{"formula": "Gd-Mg-Co-Cu compound Gd6MgCoCu", "sg": "Immm, #71", "xc": "r²SCAN", "magnetic moment [μB/atom]": 5.16}